Calculated properties

the gas-phase protolysis WCl6 + H2O2 → W(OOH)Cl5 + HCl by transition-state theory with Eckart tunneling on r²SCAN-D4//ωB97X-D3(BJ) (ωB97X-V for some structures) (remark: the same calculation in ωB97M-V missed its lab check on rates) => log10 k at 100 °C (high-pressure limit, k in cm³ molecule⁻¹ s⁻¹) -23.0, log10 k at 200 °C (high-pressure limit, k in cm³ molecule⁻¹ s⁻¹) -21.0, log10 k at 300 °C (high-pressure limit, k in cm³ molecule⁻¹ s⁻¹) -19.6, log10 k at 400 °C (high-pressure limit, k in cm³ molecule⁻¹ s⁻¹) -18.6
the gas-phase protolysis Ru(CH3)Cp(CO)2 + CH3OH → Ru(CH3O)Cp(CO)2 + CH4 by transition-state theory with Eckart tunneling on PW6B95-D3(BJ)//ωB97X-D3(BJ) (remark: the same calculation in ωB97M-V missed its lab check on rates) => log10 k at 100 °C (high-pressure limit, k in cm³ molecule⁻¹ s⁻¹) -36.8, log10 k at 200 °C (high-pressure limit, k in cm³ molecule⁻¹ s⁻¹) -32.2, log10 k at 300 °C (high-pressure limit, k in cm³ molecule⁻¹ s⁻¹) -29.2, log10 k at 400 °C (high-pressure limit, k in cm³ molecule⁻¹ s⁻¹) -27.0
gas-phase reaction VOCl3 + CH3CH(CH3)OH → VO(CH3CH(CH3)O)Cl2 + HCl by transition-state theory with Eckart tunneling on PBE0-D3(BJ)//ωB97X-D3(BJ) (remark: the same calculation in ωB97M-V missed its lab check on rates) => log10 k at 100 °C (high-pressure limit, k in cm³ molecule⁻¹ s⁻¹) -18.6, log10 k at 200 °C (high-pressure limit, k in cm³ molecule⁻¹ s⁻¹) -18.0, log10 k at 300 °C (high-pressure limit, k in cm³ molecule⁻¹ s⁻¹) -17.5, log10 k at 400 °C (high-pressure limit, k in cm³ molecule⁻¹ s⁻¹) -17.1
ligand redistribution MoH(O)2F(g) + SiH4(g) → MoH2(O)2(g) + SiH3F(g) by transition-state theory with Eckart tunneling on PW6B95-D3(BJ)//ωB97X-D3(BJ) (remark: not checked against measurements) => log10 k at 100 °C (high-pressure limit, k in cm³ molecule⁻¹ s⁻¹) -21.9, log10 k at 200 °C (high-pressure limit, k in cm³ molecule⁻¹ s⁻¹) -20.1, log10 k at 300 °C (high-pressure limit, k in cm³ molecule⁻¹ s⁻¹) -18.9, log10 k at 400 °C (high-pressure limit, k in cm³ molecule⁻¹ s⁻¹) -18.0
gas-phase reaction MoOCl4 + Si(CH3)(OSiH3)3 → Mo(OSi(OSiH3)3)(CH3)Cl4, second reactant: a molecular model of a methyl; surface modeled: a low-k organosilicate by transition-state theory with Eckart tunneling on PBE0-D3(BJ)//ωB97X-D3(BJ) (ωB97X-V for some structures) (remark: not checked against measurements; a lower saddle may exist) => log10 k at 100 °C (high-pressure limit, k in cm³ molecule⁻¹ s⁻¹) -45.2, log10 k at 200 °C (high-pressure limit, k in cm³ molecule⁻¹ s⁻¹) -39.1, log10 k at 300 °C (high-pressure limit, k in cm³ molecule⁻¹ s⁻¹) -35.1, log10 k at 400 °C (high-pressure limit, k in cm³ molecule⁻¹ s⁻¹) -32.2
gas-phase protolysis Pt(CH3)(cod)(OH) + H2O → Pt(cod)(OH)2 + CH4, cod: 1,5-cyclooctadiene by transition-state theory with Eckart tunneling on r²SCAN-D4//ωB97X-D3(BJ) (remark: the same calculation in ωB97M-V missed its lab check on rates) => log10 k at 100 °C (high-pressure limit, k in cm³ molecule⁻¹ s⁻¹) -33.9, log10 k at 200 °C (high-pressure limit, k in cm³ molecule⁻¹ s⁻¹) -29.9, log10 k at 300 °C (high-pressure limit, k in cm³ molecule⁻¹ s⁻¹) -27.1, log10 k at 400 °C (high-pressure limit, k in cm³ molecule⁻¹ s⁻¹) -25.1
ligand redistribution Ta(CH3O)2(CH3)3(g) + Al(CH3)3(g) → Ta(CH3O)(CH3)4(g) + Al(CH3O)(CH3)2(g) by transition-state theory with Eckart tunneling on ωB97M-V//ωB97X-D3(BJ) (remark: not checked against measurements) => log10 k at 100 °C (high-pressure limit, k in cm³ molecule⁻¹ s⁻¹) -17.2, log10 k at 200 °C (high-pressure limit, k in cm³ molecule⁻¹ s⁻¹) -16.3, log10 k at 300 °C (high-pressure limit, k in cm³ molecule⁻¹ s⁻¹) -15.9, log10 k at 400 °C (high-pressure limit, k in cm³ molecule⁻¹ s⁻¹) -15.6
Rh(CH2CHCH2)(CO)2 + PH3 → RhH(CH2CHCH2)(PH2)(CO)2 (gas phase, oxidative addition) by transition-state theory with Eckart tunneling on PW6B95-D3(BJ)//ωB97X-D3(BJ) (remark: the same calculation in ωB97M-V missed its lab check on rates; part of the path wasn't followed, so the barrier may be higher; may be far slower at low pressure) => log10 k at 100 °C (high-pressure limit, k in cm³ molecule⁻¹ s⁻¹) -20.4, log10 k at 200 °C (high-pressure limit, k in cm³ molecule⁻¹ s⁻¹) -19.0, log10 k at 300 °C (high-pressure limit, k in cm³ molecule⁻¹ s⁻¹) -18.0, log10 k at 400 °C (high-pressure limit, k in cm³ molecule⁻¹ s⁻¹) -17.3
the gas-phase reaction Ru(C2H5)Cp(CO)2 + Si(CH3)(OSiH3)3 → Ru(CH3)Cp(CO)2 + Si(OSiH3)3(CH2CH3), second reactant: a molecular model of a methyl; surface modeled: a low-k organosilicate by transition-state theory with Eckart tunneling on PBE0-D3(BJ)//ωB97X-D3(BJ) (remark: not checked against measurements; part of the path wasn't followed, so the barrier may be higher; another path may be far faster) => log10 k at 100 °C (high-pressure limit, k in cm³ molecule⁻¹ s⁻¹) -55.9, log10 k at 200 °C (high-pressure limit, k in cm³ molecule⁻¹ s⁻¹) -47.8, log10 k at 300 °C (high-pressure limit, k in cm³ molecule⁻¹ s⁻¹) -42.4, log10 k at 400 °C (high-pressure limit, k in cm³ molecule⁻¹ s⁻¹) -38.7
the gas-phase protolysis Hf(CH3O)2(OH)2 + H2O → Hf(CH3O)(OH)3 + CH3OH by transition-state theory with Eckart tunneling on CCSD(T)//ωB97X-D3(BJ) (remark: the same calculation in ωB97M-V missed its lab check on rates; overstated, as the saddle lies below the reactants; its basis overbinds saddles with such heavy atoms, so the barrier is probably too low) => log10 k at 100 °C (high-pressure limit, k in cm³ molecule⁻¹ s⁻¹) -13.4, log10 k at 200 °C (high-pressure limit, k in cm³ molecule⁻¹ s⁻¹) -13.5, log10 k at 300 °C (high-pressure limit, k in cm³ molecule⁻¹ s⁻¹) -13.6, log10 k at 400 °C (high-pressure limit, k in cm³ molecule⁻¹ s⁻¹) -13.6
gas-phase oxidative addition WCp2 + SiH2Cl2 → W(SiH2Cl)Cp2Cl by transition-state theory with Eckart tunneling on PBE0-D3(BJ)//ωB97X-D3(BJ) (remark: the same calculation in ωB97M-V missed its lab check on rates; needs a change of spin, so may be far slower; overstated, as the saddle lies below the reactants; may be far slower at low pressure; strong spin-orbit coupling is left out) => log₁₀ k∞ at 100 °C (triplet PES, k∞ in cm³ molec⁻¹ s⁻¹) -14.9, log₁₀ k∞ at 200 °C (triplet PES, k∞ in cm³ molec⁻¹ s⁻¹) -14.9, log₁₀ k∞ at 300 °C (triplet PES, k∞ in cm³ molec⁻¹ s⁻¹) -14.8, log₁₀ k∞ at 400 °C (triplet PES, k∞ in cm³ molec⁻¹ s⁻¹) -14.8
the gas-phase insertion CoCl2 + SiF2 → Co(SiClF2)Cl by transition-state theory with Eckart tunneling on PW6B95-D3(BJ)//ωB97X-D3(BJ) (remark: the same calculation in ωB97M-V missed its lab check on rates; in ωB97M-V at 300 °C it's limited by collisions, so only an upper bound; overstated, as the saddle lies below the reactants; may be far slower at low pressure) => log10 k at 100 °C (high-pressure limit, k in cm³ molecule⁻¹ s⁻¹) -9.5, log10 k at 200 °C (high-pressure limit, k in cm³ molecule⁻¹ s⁻¹) -9.4, log10 k at 300 °C (high-pressure limit, k in cm³ molecule⁻¹ s⁻¹) -9.4, log10 k at 400 °C (high-pressure limit, k in cm³ molecule⁻¹ s⁻¹) -9.4
protolytic elimination of HF from Rh(NH2)F5 + NH3 to form Rh(NH2)2F4 in the gas phase by transition-state theory with Eckart tunneling on ωB97M-V//ωB97X-D3(BJ) (remark: this method missed its lab check on rates; spin-contaminated; needs a change of spin, so may be far slower; another path, which needs no crossing of spins, may set the rate; overstated, as the saddle lies below the reactants) => base-10 logarithm of the bimolecular rate constant in cm³/(molecule·s) at 100 °C for the quartet pathway in the high-pressure limit -9.3, base-10 logarithm of the bimolecular rate constant in cm³/(molecule·s) at 200 °C for the quartet pathway in the high-pressure limit -9.5, base-10 logarithm of the bimolecular rate constant in cm³/(molecule·s) at 300 °C for the quartet pathway in the high-pressure limit -9.8, base-10 logarithm of the bimolecular rate constant in cm³/(molecule·s) at 400 °C for the quartet pathway in the high-pressure limit -10.1
protolytic elimination of CH4 from In(CH3)3 + CH3CH2OH to form In(CH3CH2O)(CH3)2 in the gas phase by transition-state theory with Eckart tunneling on PBE0-D3(BJ)//ωB97X-D3(BJ) (remark: the same calculation in ωB97M-V missed its lab check on rates) => log10 k at 100 °C (high-pressure limit, k in cm³ molecule⁻¹ s⁻¹) -18.4, log10 k at 200 °C (high-pressure limit, k in cm³ molecule⁻¹ s⁻¹) -17.8, log10 k at 300 °C (high-pressure limit, k in cm³ molecule⁻¹ s⁻¹) -17.3, log10 k at 400 °C (high-pressure limit, k in cm³ molecule⁻¹ s⁻¹) -16.9
the gas-phase ligand exchange MoHCl4 + SiH4 → MoH2Cl3 + SiH3Cl by transition-state theory with Eckart tunneling on PBE0-D3(BJ)//ωB97X-D3(BJ) (ωB97X-V for some structures) (remark: not checked against measurements) => log10 k at 100 °C (high-pressure limit, k in cm³ molecule⁻¹ s⁻¹) -19.3, log10 k at 200 °C (high-pressure limit, k in cm³ molecule⁻¹ s⁻¹) -18.1, log10 k at 300 °C (high-pressure limit, k in cm³ molecule⁻¹ s⁻¹) -17.3, log10 k at 400 °C (high-pressure limit, k in cm³ molecule⁻¹ s⁻¹) -16.7
ligand redistribution HfI4(g) + SiH(CH3)3(g) → HfHI3(g) + SiI(CH3)3(g) by transition-state theory with Eckart tunneling on PBE0-D3(BJ)//ωB97X-D3(BJ) (remark: not checked against measurements) => log10 k at 100 °C (high-pressure limit, k in cm³ molecule⁻¹ s⁻¹) -26.4, log10 k at 200 °C (high-pressure limit, k in cm³ molecule⁻¹ s⁻¹) -24.0, log10 k at 300 °C (high-pressure limit, k in cm³ molecule⁻¹ s⁻¹) -22.4, log10 k at 400 °C (high-pressure limit, k in cm³ molecule⁻¹ s⁻¹) -21.2
gas-phase reaction MoOF4 + SiCl(OSiH3)3 → Mo(OSi(OSiH3)3)ClF4, second reactant: a molecular model of a chloride; surface modeled: silica by transition-state theory with Eckart tunneling on ωB97M-V//ωB97X-D3(BJ) (remark: not checked against measurements) => log10 k at 100 °C (high-pressure limit, k in cm³ molecule⁻¹ s⁻¹) -33.5, log10 k at 200 °C (high-pressure limit, k in cm³ molecule⁻¹ s⁻¹) -29.8, log10 k at 300 °C (high-pressure limit, k in cm³ molecule⁻¹ s⁻¹) -27.4, log10 k at 400 °C (high-pressure limit, k in cm³ molecule⁻¹ s⁻¹) -25.7
protolytic elimination of HCl from Hf(OH)Cl3 + H2O to form Hf(OH)2Cl2 in the gas phase by transition-state theory with Eckart tunneling on r²SCAN-D4//ωB97X-D3(BJ) (remark: the same calculation in ωB97M-V missed its lab check on rates) => log10 k at 100 °C (high-pressure limit, k in cm³ molecule⁻¹ s⁻¹) -14.5, log10 k at 200 °C (high-pressure limit, k in cm³ molecule⁻¹ s⁻¹) -14.1, log10 k at 300 °C (high-pressure limit, k in cm³ molecule⁻¹ s⁻¹) -13.9, log10 k at 400 °C (high-pressure limit, k in cm³ molecule⁻¹ s⁻¹) -13.6
protolytic elimination of HBr from BBr2F + HF to form BBrF2 in the gas phase by transition-state theory with Eckart tunneling on CCSD(T)//ωB97X-D3(BJ) (remark: the same calculation in ωB97M-V missed its lab check on rates; its basis overbinds saddles with such heavy atoms, so the barrier is probably too low) => log10 k at 100 °C (high-pressure limit, k in cm³ molecule⁻¹ s⁻¹) -20.9, log10 k at 200 °C (high-pressure limit, k in cm³ molecule⁻¹ s⁻¹) -19.2, log10 k at 300 °C (high-pressure limit, k in cm³ molecule⁻¹ s⁻¹) -18.1, log10 k at 400 °C (high-pressure limit, k in cm³ molecule⁻¹ s⁻¹) -17.3
protolysis reaction NH3 + Si(CH3)2(N(CH3)2)(NH2) → CH4 + Si(CH3)(N(CH3)2)(NH2)2 in the gas phase by transition-state theory with Eckart tunneling on PBE0-D3(BJ)//ωB97X-D3(BJ) (remark: the same calculation in ωB97M-V missed its lab check on rates) => log10 k at 100 °C (high-pressure limit, k in cm³ molecule⁻¹ s⁻¹) -40.7, log10 k at 200 °C (high-pressure limit, k in cm³ molecule⁻¹ s⁻¹) -35.2, log10 k at 300 °C (high-pressure limit, k in cm³ molecule⁻¹ s⁻¹) -31.5, log10 k at 400 °C (high-pressure limit, k in cm³ molecule⁻¹ s⁻¹) -28.9
gas-phase reaction of the precursor Ir(hfac)(CO)2 with the co-reactant SiH4, giving IrH(SiH3)(hfac)(CO)2 by oxidative addition, hfac: hexafluoroacetylacetonate by transition-state theory with Eckart tunneling on PW6B95-D3(BJ)//ωB97X-D3(BJ) (remark: the same calculation in ωB97M-V missed its lab check on rates; may be far slower at low pressure) => log10 k at 100 °C (high-pressure limit, k in cm³ molecule⁻¹ s⁻¹) -21.3, log10 k at 200 °C (high-pressure limit, k in cm³ molecule⁻¹ s⁻¹) -19.6, log10 k at 300 °C (high-pressure limit, k in cm³ molecule⁻¹ s⁻¹) -18.4, log10 k at 400 °C (high-pressure limit, k in cm³ molecule⁻¹ s⁻¹) -17.6
formation of SiH(CH2)(CH3)2 and HCl from SiH(CH3)3 and a free Cl atom via gas-phase abstraction by transition-state theory with Eckart tunneling on PW6B95-D3(BJ)//ωB97X-D3(BJ) => log10 k at 100 °C (high-pressure limit, k in cm³ molecule⁻¹ s⁻¹) -9.5, log10 k at 200 °C (high-pressure limit, k in cm³ molecule⁻¹ s⁻¹) -9.6, log10 k at 300 °C (high-pressure limit, k in cm³ molecule⁻¹ s⁻¹) -9.8, log10 k at 400 °C (high-pressure limit, k in cm³ molecule⁻¹ s⁻¹) -10.0
the gas-phase ligand exchange MoO2(acac)2 + SiH(CH3)3 → MoH(O)2(acac) + Si(CH3)3(OC(CH3)(CHC(CH3)(O))), acac: acetylacetonate by transition-state theory with Eckart tunneling on ωB97M-V//ωB97X-D3(BJ) (remark: not checked against measurements; part of the path wasn't followed, so the barrier may be higher) => log10 k at 100 °C (high-pressure limit, k in cm³ molecule⁻¹ s⁻¹) -34.2, log10 k at 200 °C (high-pressure limit, k in cm³ molecule⁻¹ s⁻¹) -30.3, log10 k at 300 °C (high-pressure limit, k in cm³ molecule⁻¹ s⁻¹) -27.7, log10 k at 400 °C (high-pressure limit, k in cm³ molecule⁻¹ s⁻¹) -25.9
protolytic elimination of CH3CHCH2 from Rh(CH2CHCH2)(CO)2 + CH3SH to form Rh(CH3S)(CO)2 in the gas phase by transition-state theory with Eckart tunneling on CCSD(T)//ωB97X-D3(BJ) (remark: the same calculation in ωB97M-V missed its lab check on rates; its basis overbinds saddles with such heavy atoms, so the barrier is probably too low) => log10 k at 100 °C (high-pressure limit, k in cm³ molecule⁻¹ s⁻¹) -20.7, log10 k at 200 °C (high-pressure limit, k in cm³ molecule⁻¹ s⁻¹) -19.5, log10 k at 300 °C (high-pressure limit, k in cm³ molecule⁻¹ s⁻¹) -18.7, log10 k at 400 °C (high-pressure limit, k in cm³ molecule⁻¹ s⁻¹) -18.0